Relaxed structures from a DFT study of Sn at the Σ5 (210)[001] symmetric tilt grain boundary in bcc W

They can include metastable forms and reference structures, such as a clean host or a free molecule. Learned potentials proposed many of the starting structures, and made any amorphous part.

A periodic cell (1 Sn and 145 W atoms), relaxed in r2SCAN with the first 21 atoms held:
146
Lattice="12.676 0 0 0 7.0861 0 0 0 26.4684" pbc="T T T"
W 3.169 1.642 0
W 10.769 1.749 0.143
W 0.669 1.755 0.319
W 5.544 4.136 1.034
W 2.366 4.169 1.057
W 8.754 4.179 1.052
W 11.907 4.211 1.064
W 7.132 6.47 1.429
W 4.016 6.428 1.463
W 10.299 6.393 1.517
W 0.834 6.362 1.565
W 5.504 6.362 24.903
W 2.322 6.428 25.006
W 8.715 6.393 24.951
W 11.882 6.47 25.039
W 0.794 4.136 25.435
W 3.972 4.169 25.412
W 7.107 4.211 25.404
W 10.26 4.179 25.416
W 5.669 1.755 26.15
W 8.245 1.749 26.325
W 5.565 1.443 2.298
W 8.79 1.415 2.393
W 2.384 1.394 2.483
W 11.905 1.385 2.524
W 0.802 3.532 3.135
W 3.969 3.542 3.102
W 7.161 3.546 3.09
W 10.338 3.546 3.12
W 5.572 5.699 3.701
W 8.737 5.694 3.747
W 2.4 5.68 3.77
W 11.905 5.678 3.78
W 0.81 0.694 4.525
W 3.993 0.698 4.478
W 7.152 0.705 4.456
W 10.316 0.698 4.506
W 2.398 2.829 5.235
W 5.568 2.843 5.195
W 8.736 2.834 5.208
W 11.904 2.841 5.26
W 0.81 4.964 5.911
W 3.982 4.962 5.872
W 7.153 4.964 5.863
W 10.32 4.966 5.899
W 5.569 0.003 6.57
W 8.74 0.004 6.602
W 2.392 7.084 6.62
W 11.903 7.078 6.647
W 3.982 2.114 7.317
W 7.15 2.117 7.31
W 10.317 2.113 7.35
W 0.81 2.111 7.36
W 2.389 4.238 8.008
W 5.566 4.244 8.004
W 8.743 4.241 7.991
W 11.903 4.246 8.048
W 3.934 6.396 8.662
W 7.191 6.397 8.655
W 0.797 6.374 8.767
W 10.334 6.378 8.754
W 2.389 1.396 9.493
W 5.566 1.371 9.477
W 8.737 1.403 9.479
W 11.903 1.376 9.525
W 0.812 3.535 10.137
W 3.964 3.499 10.087
W 7.159 3.516 10.081
W 10.31 3.536 10.128
Sn 5.548 5.758 10.717
W 2.429 5.672 10.802
W 8.717 5.679 10.76
W 11.898 5.633 10.945
W 0.766 0.63 11.8
W 10.359 0.652 11.781
W 3.879 0.76 11.816
W 7.235 0.774 11.783
W 2.411 2.932 12.191
W 5.562 2.899 12.178
W 8.704 2.945 12.186
W 11.889 2.951 12.206
W 6.95 5.351 12.998
W 4.304 5.342 13.101
W 1.809 5.423 13.344
W 9.427 5.485 13.281
W 11.938 5.335 13.561
W 0.774 2.905 14.304
W 10.308 2.927 14.296
W 3.928 2.957 14.294
W 7.147 2.983 14.28
W 5.546 0.648 14.662
W 2.394 0.703 14.733
W 8.662 0.688 14.701
W 11.86 0.732 14.795
W 3.897 5.679 15.623
W 7.128 5.668 15.565
W 10.295 5.701 15.742
W 0.772 5.71 15.758
W 5.525 3.554 16.339
W 2.338 3.548 16.367
W 8.718 3.548 16.356
W 11.873 3.563 16.38
W 0.772 1.415 17.021
W 3.943 1.4 16.975
W 7.107 1.398 16.95
W 10.283 1.413 17.008
W 5.526 6.394 17.708
W 8.69 6.398 17.729
W 2.36 6.398 17.751
W 11.867 6.398 17.775
W 3.939 4.259 18.447
W 7.111 4.258 18.43
W 0.772 4.255 18.5
W 10.283 4.257 18.486
W 2.356 2.126 19.14
W 5.524 2.126 19.111
W 8.695 2.127 19.125
W 11.865 2.126 19.155
W 3.94 0.005 19.839
W 7.109 0.004 19.821
W 0.773 0.012 19.891
W 10.281 0.011 19.872
W 2.357 4.975 20.588
W 5.524 4.973 20.557
W 8.695 4.977 20.573
W 11.865 4.977 20.603
W 3.94 2.843 21.231
W 7.109 2.844 21.212
W 0.77 2.845 21.287
W 10.275 2.844 21.265
W 5.524 0.701 21.936
W 2.346 0.706 21.988
W 8.698 0.704 21.961
W 11.864 0.712 22.014
W 3.941 5.686 22.704
W 7.108 5.681 22.685
W 10.278 5.697 22.73
W 0.769 5.707 22.765
W 5.537 3.534 23.332
W 8.675 3.547 23.348
W 2.37 3.55 23.364
W 11.855 3.553 23.378
W 7.109 1.383 23.948
W 3.953 1.399 23.984
W 10.226 1.417 24.075
W 0.777 1.446 24.174

A slab (1 Sn and 145 W atoms), relaxed in r2SCAN with the first 21 atoms held:
146
Lattice="12.676 0 0 0 7.0861 0 0 0 38.6" pbc="T T F"
W 5.509 6.376 17.733
W 2.324 6.441 17.822
W 8.72 6.402 17.778
W 11.882 6.481 17.849
W 0.792 4.147 18.247
W 3.969 4.187 18.225
W 7.107 4.219 18.223
W 10.26 4.182 18.231
W 5.672 1.766 18.973
W 8.247 1.747 19.135
W 3.168 1.678 19.284
W 10.762 1.746 19.426
W 0.662 1.762 19.589
W 5.533 4.149 20.318
W 2.357 4.187 20.337
W 8.745 4.184 20.334
W 11.898 4.22 20.34
W 4.002 6.439 20.74
W 7.122 6.482 20.714
W 0.82 6.38 20.831
W 10.286 6.406 20.784
W 2.315 4.886 6.498
W 11.898 4.887 6.5
W 0.768 2.863 7.105
W 3.87 2.881 7.124
W 10.344 2.881 7.126
W 7.11 2.751 7.167
W 2.369 0.746 7.742
W 11.845 0.748 7.747
W 5.526 0.804 7.742
W 8.691 0.802 7.744
W 0.769 5.673 8.386
W 3.94 5.682 8.373
W 10.276 5.681 8.377
W 7.108 5.752 8.457
W 5.527 3.576 9.098
W 8.689 3.575 9.102
W 2.353 3.544 9.159
W 11.86 3.545 9.162
W 0.768 1.398 9.837
W 3.947 1.421 9.826
W 7.109 1.431 9.847
W 10.268 1.421 9.831
W 5.531 6.383 10.514
W 8.686 6.382 10.518
W 2.364 6.378 10.551
W 11.849 6.378 10.556
W 3.946 4.266 11.245
W 0.768 4.271 11.271
W 7.109 4.26 11.251
W 10.269 4.266 11.254
W 5.521 2.138 11.944
W 8.697 2.139 11.95
W 2.347 2.135 11.966
W 11.865 2.136 11.971
W 7.112 0.009 12.647
W 0.766 0.017 12.689
W 3.929 0.012 12.656
W 10.286 0.015 12.669
W 2.349 4.982 13.395
W 5.522 4.987 13.37
W 8.697 4.988 13.38
W 11.864 4.983 13.402
W 3.935 2.857 14.046
W 7.109 2.858 14.032
W 0.768 2.857 14.088
W 10.279 2.858 14.067
W 2.342 0.713 14.797
W 5.521 0.711 14.759
W 8.703 0.713 14.775
W 11.864 0.718 14.816
W 3.937 5.698 15.516
W 7.11 5.694 15.503
W 10.28 5.707 15.538
W 0.767 5.716 15.569
W 5.536 3.549 16.15
W 2.37 3.559 16.175
W 8.675 3.561 16.162
W 11.854 3.561 16.184
W 3.955 1.411 16.802
W 7.11 1.399 16.758
W 10.23 1.43 16.883
W 0.779 1.456 16.979
W 5.547 1.458 21.584
W 8.773 1.43 21.677
W 2.375 1.413 21.765
W 11.896 1.399 21.802
W 0.794 3.549 22.414
W 3.957 3.563 22.389
W 7.146 3.561 22.378
W 10.329 3.559 22.401
W 2.391 5.701 23.049
W 5.559 5.719 22.993
W 8.722 5.707 23.023
W 11.896 5.694 23.061
W 7.139 0.719 23.745
W 0.806 0.713 23.807
W 3.984 0.718 23.768
W 10.301 0.711 23.785
W 2.39 2.858 24.521
W 5.557 2.859 24.475
W 8.725 2.858 24.491
W 11.894 2.86 24.533
W 0.805 4.987 25.193
W 3.976 4.985 25.174
W 7.137 4.983 25.156
W 10.307 4.987 25.179
W 2.397 0.012 25.911
W 5.558 0.018 25.875
W 8.718 0.019 25.883
W 11.893 0.015 25.915
W 0.807 2.142 26.626
W 3.974 2.141 26.618
W 7.139 2.138 26.59
W 10.305 2.135 26.604
W 2.388 4.268 27.321
W 5.551 4.267 27.295
W 8.722 4.272 27.294
W 11.902 4.269 27.323
W 0.802 6.384 28.037
W 3.962 6.382 28.032
W 7.136 6.382 27.985
W 10.315 6.379 28.03
W 2.389 1.421 28.736
W 5.547 1.417 28.73
W 8.723 1.408 28.731
W 11.904 1.425 28.744
W 7.145 3.541 29.392
W 10.305 3.545 29.416
W 0.8 3.577 29.47
W 3.969 3.563 29.46
W 5.605 5.699 30.118
W 2.342 5.733 30.155
W 8.732 5.68 30.177
W 11.893 5.695 30.185
W 0.777 0.783 30.819
W 7.168 0.753 30.805
W 10.322 0.758 30.849
W 3.963 0.735 30.858
W 2.422 2.801 31.412
W 5.624 2.818 31.433
W 11.815 2.891 31.445
W 8.71 2.88 31.48
W 7.115 4.869 32.079
W 10.239 4.925 32.074
Sn 4.006 5.043 32.41

A slab (1 Sn and 146 W atoms), relaxed in r2SCAN with the first 21 atoms held:
147
Lattice="12.676 0 0 0 7.0861 0 0 0 38.6" pbc="T T F"
W 5.509 6.376 17.733
W 2.324 6.441 17.822
W 8.72 6.402 17.778
W 11.882 6.481 17.849
W 0.792 4.147 18.247
W 3.969 4.187 18.225
W 7.107 4.219 18.223
W 10.26 4.182 18.231
W 5.672 1.766 18.973
W 8.247 1.747 19.135
W 3.168 1.678 19.284
W 10.762 1.746 19.426
W 0.662 1.762 19.589
W 5.533 4.149 20.318
W 2.357 4.187 20.337
W 8.745 4.184 20.334
W 11.898 4.22 20.34
W 4.002 6.439 20.74
W 7.122 6.482 20.714
W 0.82 6.38 20.831
W 10.286 6.406 20.784
Sn 8.729 5.046 6.151
W 2.284 4.927 6.492
W 11.842 4.873 6.484
W 7.143 2.805 7.149
W 10.348 2.822 7.128
W 0.759 2.883 7.087
W 3.861 2.894 7.122
W 8.685 0.738 7.699
W 2.369 0.762 7.722
W 5.501 0.786 7.744
W 11.89 0.755 7.758
W 0.78 5.682 8.389
W 3.939 5.698 8.383
W 7.063 5.736 8.404
W 10.328 5.703 8.444
W 5.52 3.58 9.094
W 8.691 3.565 9.098
W 2.351 3.548 9.152
W 11.869 3.544 9.171
W 0.771 1.411 9.836
W 3.947 1.427 9.825
W 7.108 1.425 9.822
W 10.271 1.42 9.829
W 2.36 6.381 10.541
W 5.521 6.386 10.526
W 8.683 6.385 10.524
W 11.862 6.383 10.578
W 3.945 4.272 11.248
W 7.107 4.27 11.236
W 0.77 4.274 11.276
W 10.275 4.27 11.262
W 5.524 2.143 11.937
W 8.695 2.143 11.938
W 2.351 2.137 11.966
W 11.864 2.14 11.973
W 7.112 0.013 12.642
W 0.768 0.022 12.695
W 3.932 0.017 12.658
W 10.284 0.018 12.673
W 2.351 4.986 13.395
W 5.523 4.988 13.371
W 8.696 4.988 13.379
W 11.863 4.984 13.406
W 3.937 2.859 14.046
W 7.109 2.861 14.027
W 0.769 2.86 14.091
W 10.277 2.859 14.069
W 2.343 0.715 14.799
W 5.521 0.714 14.757
W 8.701 0.716 14.773
W 11.864 0.72 14.818
W 3.939 5.699 15.516
W 7.11 5.697 15.502
W 10.279 5.71 15.539
W 0.767 5.717 15.572
W 5.537 3.549 16.15
W 2.371 3.56 16.175
W 8.675 3.562 16.161
W 11.854 3.562 16.185
W 3.956 1.412 16.802
W 7.111 1.4 16.758
W 10.229 1.431 16.883
W 0.779 1.456 16.98
W 5.547 1.457 21.582
W 8.775 1.431 21.678
W 2.373 1.413 21.764
W 11.896 1.402 21.804
W 0.793 3.55 22.413
W 3.957 3.563 22.39
W 7.148 3.559 22.375
W 10.329 3.562 22.403
W 2.391 5.701 23.046
W 5.56 5.718 22.993
W 8.724 5.709 23.025
W 11.894 5.697 23.059
W 7.14 0.72 23.747
W 0.807 0.715 23.808
W 3.986 0.716 23.764
W 10.302 0.714 23.786
W 2.392 2.86 24.519
W 5.559 2.859 24.475
W 8.725 2.858 24.493
W 11.895 2.862 24.534
W 0.806 4.988 25.187
W 3.978 4.987 25.173
W 7.14 4.98 25.154
W 10.308 4.989 25.183
W 2.397 0.016 25.908
W 5.563 0.018 25.875
W 8.717 0.017 25.89
W 11.894 0.016 25.918
W 0.806 2.145 26.627
W 3.979 2.135 26.604
W 7.141 2.14 26.594
W 10.305 2.135 26.611
W 2.387 4.27 27.312
W 5.557 4.268 27.293
W 8.725 4.27 27.3
W 11.9 4.27 27.319
W 0.806 6.383 28.035
W 3.965 6.383 28.03
W 7.14 6.38 27.98
W 10.319 6.383 28.038
W 2.384 1.43 28.741
W 5.556 1.406 28.736
W 8.726 1.406 28.74
W 11.903 1.43 28.747
W 3.974 3.55 29.415
W 7.141 3.54 29.397
W 10.311 3.549 29.419
W 0.805 3.594 29.458
W 2.375 5.713 30.173
W 5.562 5.68 30.165
W 8.722 5.681 30.168
W 11.91 5.713 30.176
W 7.143 0.74 30.816
W 0.803 0.82 30.814
W 3.944 0.766 30.845
W 10.34 0.766 30.852
W 2.448 2.903 31.448
W 5.578 2.869 31.482
W 8.705 2.87 31.485
W 11.838 2.904 31.45
W 7.14 4.797 32.106
W 4.056 4.938 32.058
W 10.23 4.938 32.06

A slab (1 Sn and 146 W atoms), relaxed in r2SCAN with the first 21 atoms held:
147
Lattice="12.676 0 0 0 7.0861 0 0 0 38.6" pbc="T T F"
W 5.509 6.376 17.733
W 2.324 6.441 17.822
W 8.72 6.402 17.778
W 11.882 6.481 17.849
W 0.792 4.147 18.247
W 3.969 4.187 18.225
W 7.107 4.219 18.223
W 10.26 4.182 18.231
W 5.672 1.766 18.973
W 8.247 1.747 19.135
W 3.168 1.678 19.284
W 10.762 1.746 19.426
W 0.662 1.762 19.589
W 5.533 4.149 20.318
W 2.357 4.187 20.337
W 8.745 4.184 20.334
W 11.898 4.22 20.34
W 4.002 6.439 20.74
W 7.122 6.482 20.714
W 0.82 6.38 20.831
W 10.286 6.406 20.784
W 2.315 4.89 6.498
W 11.898 4.89 6.5
W 0.769 2.866 7.105
W 3.87 2.885 7.124
W 10.345 2.884 7.126
W 7.111 2.754 7.167
W 2.369 0.75 7.742
W 5.526 0.807 7.741
W 8.691 0.805 7.744
W 11.845 0.751 7.747
W 0.769 5.676 8.386
W 3.94 5.685 8.373
W 10.276 5.684 8.377
W 7.108 5.755 8.457
W 5.527 3.579 9.098
W 8.69 3.578 9.102
W 2.354 3.546 9.159
W 11.861 3.548 9.162
W 0.769 1.401 9.837
W 3.948 1.423 9.826
W 7.109 1.433 9.847
W 10.268 1.424 9.831
W 5.532 6.386 10.514
W 8.686 6.385 10.518
W 2.364 6.381 10.551
W 11.849 6.381 10.556
W 3.946 4.268 11.245
W 0.768 4.274 11.271
W 7.109 4.263 11.251
W 10.27 4.268 11.254
W 5.522 2.14 11.943
W 8.697 2.141 11.949
W 2.348 2.137 11.966
W 11.865 2.139 11.97
W 7.112 0.011 12.647
W 0.766 0.019 12.689
W 3.929 0.014 12.656
W 10.286 0.017 12.669
W 2.349 4.984 13.395
W 5.522 4.989 13.37
W 8.697 4.99 13.38
W 11.864 4.985 13.402
W 3.936 2.859 14.046
W 7.109 2.859 14.032
W 0.768 2.859 14.088
W 10.279 2.86 14.067
W 2.342 0.714 14.797
W 5.521 0.713 14.758
W 8.703 0.715 14.775
W 11.864 0.719 14.816
W 3.937 5.699 15.517
W 7.11 5.696 15.503
W 10.28 5.709 15.538
W 0.767 5.718 15.569
W 5.536 3.55 16.15
W 2.37 3.56 16.175
W 8.675 3.562 16.162
W 11.854 3.561 16.184
W 3.955 1.412 16.802
W 7.11 1.4 16.758
W 10.23 1.431 16.883
W 0.779 1.456 16.979
W 5.547 1.457 21.584
W 8.774 1.431 21.677
W 2.375 1.414 21.764
W 11.896 1.403 21.803
W 0.794 3.55 22.412
W 3.958 3.565 22.392
W 7.147 3.561 22.376
W 10.328 3.563 22.402
W 2.393 5.702 23.046
W 5.56 5.719 22.996
W 8.722 5.71 23.024
W 11.895 5.698 23.058
W 7.137 0.722 23.75
W 0.809 0.716 23.806
W 3.986 0.717 23.767
W 10.301 0.715 23.782
W 2.394 2.862 24.519
W 5.559 2.861 24.48
W 8.722 2.86 24.492
W 11.895 2.864 24.529
W 0.808 4.989 25.184
W 3.981 4.987 25.178
W 7.136 4.983 25.158
W 10.305 4.991 25.179
W 2.401 0.016 25.906
W 5.562 0.021 25.884
W 8.713 0.019 25.887
W 11.893 0.02 25.913
W 0.808 2.15 26.619
W 3.982 2.138 26.61
W 7.137 2.146 26.599
W 10.303 2.141 26.602
W 2.392 4.275 27.315
W 5.556 4.273 27.312
W 8.721 4.276 27.3
W 11.899 4.273 27.311
W 0.804 6.386 28.024
W 3.964 6.39 28.042
W 7.143 6.39 27.988
W 10.32 6.387 28.026
W 2.376 1.432 28.724
W 8.736 1.415 28.72
W 11.901 1.435 28.738
W 5.554 1.411 28.752
W 3.969 3.544 29.436
W 7.146 3.546 29.417
W 0.797 3.593 29.449
W 10.313 3.552 29.41
W 2.359 5.705 30.17
W 5.558 5.676 30.182
W 8.736 5.684 30.159
W 11.906 5.713 30.166
W 7.226 0.73 30.827
W 0.797 0.814 30.793
W 10.34 0.78 30.829
W 3.889 0.762 30.86
W 2.41 2.901 31.448
W 11.834 2.905 31.444
W 8.721 2.886 31.481
W 5.588 2.849 31.559
W 4.03 4.92 32.08
W 7.145 4.879 32.116
W 10.24 4.937 32.061
Sn 5.573 0.097 33.019

A slab (1 Sn and 145 W atoms), relaxed in r2SCAN with the first 21 atoms held:
146
Lattice="12.676 0 0 0 7.0861 0 0 0 38.6" pbc="T T F"
W 5.509 6.376 17.733
W 2.324 6.441 17.822
W 8.72 6.402 17.778
W 11.882 6.481 17.849
W 0.792 4.147 18.247
W 3.969 4.187 18.225
W 7.107 4.219 18.223
W 10.26 4.182 18.231
W 5.672 1.766 18.973
W 8.247 1.747 19.135
W 3.168 1.678 19.284
W 10.762 1.746 19.426
W 0.662 1.762 19.589
W 5.533 4.149 20.318
W 2.357 4.187 20.337
W 8.745 4.184 20.334
W 11.898 4.22 20.34
W 4.002 6.439 20.74
W 7.122 6.482 20.714
W 0.82 6.38 20.831
W 10.286 6.406 20.784
W 2.316 4.891 6.498
W 11.898 4.891 6.499
W 0.769 2.868 7.105
W 3.87 2.886 7.124
W 10.345 2.885 7.126
W 7.111 2.755 7.167
W 2.37 0.751 7.742
W 5.527 0.808 7.741
W 8.692 0.806 7.744
W 11.846 0.752 7.747
W 0.769 5.677 8.386
W 3.941 5.686 8.373
W 10.277 5.686 8.377
W 7.109 5.756 8.457
W 5.528 3.58 9.098
W 8.69 3.579 9.102
W 2.354 3.548 9.159
W 11.861 3.549 9.162
W 0.769 1.402 9.837
W 3.948 1.424 9.826
W 7.11 1.434 9.847
W 10.269 1.425 9.831
W 5.532 6.386 10.514
W 8.687 6.386 10.518
W 2.365 6.382 10.551
W 11.85 6.382 10.556
W 3.947 4.269 11.245
W 0.769 4.274 11.271
W 7.11 4.264 11.251
W 10.27 4.269 11.254
W 5.522 2.141 11.943
W 8.698 2.142 11.949
W 2.348 2.138 11.966
W 11.866 2.14 11.97
W 7.112 0.012 12.647
W 0.766 0.02 12.689
W 3.93 0.015 12.656
W 10.287 0.018 12.669
W 2.349 4.985 13.395
W 5.522 4.989 13.37
W 8.697 4.99 13.38
W 11.864 4.986 13.402
W 3.936 2.86 14.046
W 7.11 2.86 14.032
W 0.768 2.859 14.088
W 10.28 2.861 14.067
W 2.343 0.715 14.797
W 5.521 0.713 14.758
W 8.703 0.715 14.775
W 11.865 0.72 14.816
W 3.938 5.699 15.517
W 7.11 5.697 15.503
W 10.281 5.709 15.537
W 0.767 5.718 15.569
W 5.537 3.551 16.15
W 2.37 3.56 16.175
W 8.676 3.562 16.162
W 11.854 3.562 16.184
W 3.956 1.412 16.802
W 7.111 1.401 16.758
W 10.23 1.432 16.883
W 0.779 1.456 16.979
W 5.551 1.458 21.583
W 8.773 1.433 21.678
W 2.374 1.414 21.765
W 11.897 1.403 21.805
W 0.794 3.553 22.416
W 3.958 3.564 22.39
W 7.149 3.563 22.378
W 10.33 3.562 22.402
W 2.391 5.702 23.047
W 5.559 5.721 22.995
W 8.727 5.712 23.026
W 11.897 5.698 23.06
W 7.141 0.721 23.744
W 0.808 0.716 23.807
W 3.985 0.721 23.768
W 10.306 0.718 23.79
W 2.391 2.862 24.521
W 5.561 2.861 24.471
W 8.726 2.86 24.489
W 11.898 2.865 24.537
W 0.807 4.994 25.199
W 3.979 4.987 25.169
W 7.141 4.985 25.152
W 10.309 4.988 25.18
W 2.396 0.02 25.909
W 5.563 0.024 25.876
W 8.72 0.023 25.891
W 11.897 0.019 25.919
W 0.808 2.147 26.63
W 3.978 2.141 26.61
W 7.142 2.143 26.586
W 10.31 2.141 26.616
W 2.387 4.273 27.311
W 5.559 4.272 27.285
W 8.727 4.273 27.291
W 11.904 4.273 27.319
W 3.967 6.382 28.02
W 7.141 6.386 27.974
W 10.321 6.383 28.027
W 0.807 6.407 28.068
W 2.391 1.436 28.74
W 5.561 1.41 28.741
W 8.725 1.41 28.745
W 11.9 1.435 28.746
W 7.143 3.549 29.394
W 3.984 3.566 29.409
W 10.305 3.565 29.413
W 0.807 3.573 29.468
W 2.407 5.699 30.155
W 5.57 5.69 30.156
W 8.718 5.69 30.159
W 11.884 5.699 30.16
W 3.932 0.769 30.815
W 7.145 0.755 30.81
W 10.355 0.769 30.82
Sn 0.809 0.695 31.325
W 2.524 3.012 31.435
W 11.766 3.011 31.437
W 5.587 2.886 31.49
W 8.701 2.887 31.493
W 7.142 4.789 32.115
W 4.089 4.953 32.074
W 10.202 4.952 32.075

A slab (1 Sn and 146 W atoms), relaxed in r2SCAN with the first 21 atoms held:
147
Lattice="12.676 0 0 0 7.0861 0 0 0 38.6" pbc="T T F"
W 5.509 6.376 17.733
W 2.324 6.441 17.822
W 8.72 6.402 17.778
W 11.882 6.481 17.849
W 0.792 4.147 18.247
W 3.969 4.187 18.225
W 7.107 4.219 18.223
W 10.26 4.182 18.231
W 5.672 1.766 18.973
W 8.247 1.747 19.135
W 3.168 1.678 19.284
W 10.762 1.746 19.426
W 0.662 1.762 19.589
W 5.533 4.149 20.318
W 2.357 4.187 20.337
W 8.745 4.184 20.334
W 11.898 4.22 20.34
W 4.002 6.439 20.74
W 7.122 6.482 20.714
W 0.82 6.38 20.831
W 10.286 6.406 20.784
W 2.315 4.885 6.498
W 11.897 4.886 6.5
W 0.768 2.862 7.105
W 3.869 2.88 7.124
W 10.344 2.88 7.126
W 7.11 2.75 7.167
W 2.369 0.745 7.743
W 11.845 0.747 7.748
W 5.526 0.802 7.742
W 8.691 0.801 7.744
W 0.768 5.672 8.386
W 3.94 5.681 8.373
W 10.276 5.68 8.377
W 7.108 5.751 8.457
W 5.527 3.575 9.098
W 8.689 3.574 9.102
W 2.353 3.543 9.159
W 11.86 3.544 9.162
W 0.768 1.397 9.837
W 3.947 1.42 9.826
W 7.109 1.429 9.847
W 10.268 1.42 9.831
W 5.531 6.382 10.514
W 8.686 6.381 10.518
W 2.364 6.377 10.551
W 11.849 6.377 10.556
W 3.946 4.265 11.245
W 0.768 4.27 11.271
W 7.109 4.259 11.251
W 10.269 4.265 11.254
W 5.521 2.137 11.944
W 8.697 2.138 11.95
W 2.347 2.134 11.966
W 11.865 2.136 11.971
W 7.112 0.008 12.647
W 0.765 0.016 12.689
W 3.929 0.011 12.656
W 10.286 0.014 12.669
W 2.348 4.981 13.395
W 5.522 4.986 13.37
W 8.697 4.987 13.38
W 11.864 4.982 13.402
W 3.935 2.857 14.046
W 7.109 2.857 14.032
W 0.768 2.856 14.088
W 10.279 2.858 14.067
W 2.342 0.712 14.797
W 5.521 0.711 14.759
W 8.703 0.713 14.775
W 11.864 0.717 14.816
W 3.937 5.697 15.517
W 7.11 5.694 15.503
W 10.28 5.707 15.537
W 0.767 5.716 15.569
W 5.536 3.549 16.15
W 2.37 3.558 16.175
W 8.675 3.56 16.162
W 11.854 3.56 16.184
W 3.955 1.411 16.802
W 7.11 1.399 16.758
W 10.23 1.43 16.883
W 0.779 1.455 16.979
W 5.548 1.456 21.584
W 8.774 1.431 21.678
W 2.373 1.411 21.763
W 11.895 1.4 21.802
W 0.792 3.548 22.412
W 3.958 3.56 22.389
W 7.148 3.558 22.377
W 10.328 3.559 22.402
W 2.391 5.699 23.045
W 5.56 5.715 22.993
W 8.723 5.707 23.025
W 11.894 5.694 23.059
W 7.139 0.718 23.747
W 0.806 0.713 23.807
W 3.986 0.713 23.764
W 10.301 0.711 23.786
W 2.391 2.856 24.517
W 5.559 2.857 24.476
W 8.724 2.857 24.494
W 11.895 2.858 24.533
W 0.805 4.982 25.187
W 3.978 4.982 25.171
W 7.139 4.98 25.158
W 10.306 4.984 25.182
W 2.397 0.013 25.904
W 5.563 0.018 25.876
W 8.714 0.017 25.89
W 11.891 0.012 25.914
W 0.805 2.141 26.632
W 3.977 2.133 26.603
W 7.139 2.137 26.597
W 10.305 2.134 26.61
W 2.39 4.267 27.311
W 5.556 4.268 27.299
W 8.724 4.269 27.306
W 11.895 4.267 27.318
W 0.805 6.38 28.019
W 3.976 6.38 28.016
W 7.139 6.376 28.004
W 10.306 6.381 28.023
W 2.386 1.419 28.745
W 5.555 1.411 28.742
W 8.724 1.411 28.746
W 11.9 1.418 28.75
W 3.976 3.544 29.41
W 7.14 3.546 29.41
W 10.306 3.543 29.415
W 0.804 3.571 29.46
W 2.407 5.706 30.138
W 11.875 5.706 30.142
W 5.56 5.689 30.189
W 8.722 5.689 30.191
W 7.141 0.748 30.836
W 3.987 0.765 30.834
W 10.293 0.765 30.841
W 0.802 0.71 30.857
W 2.416 2.846 31.449
W 11.868 2.847 31.451
W 5.564 2.893 31.499
W 8.716 2.894 31.502
W 3.964 4.89 32.087
W 7.138 4.86 32.095
W 10.319 4.891 32.09
Sn 0.806 5.069 32.506
